magnesium aluminum oxide spinel, arsenic interstitial, chemical potentials referenced to the elemental phases | HSE06 hybrid DFT (remark: a lower state may be missing; an unsure finite-size correction; not checked against measurements) | defect formation energy at the valence band maximum (q = +5): -5.84 eV